| formula | space group | case | method | average distance between the defect Cl and its 3 neighbouring Zn atoms in a supercell of 64 lattice sites sampled at a single k-point [Å] |
|---|---|---|---|---|
| ZnTe | F-43m | Cl on Te's site next to a vacancy of Zn, charge -1, C3v symmetry | RPBE at r2SCAN's lattice | 2.576 |